Q: What does rev-vdW-DF2 give for ZrBr4 in the solid state (molecular crystal, space group Pa-3, 8 formula units per primitive cell, hypothetical packing copied from the Ti analogue) (remark: the real compound may be bridged, and far less volatile)?
A: The mean Zr-Br bond length is 2.478 Å and the shortest nonbonded Br...Br distance between molecules is 3.96 Å.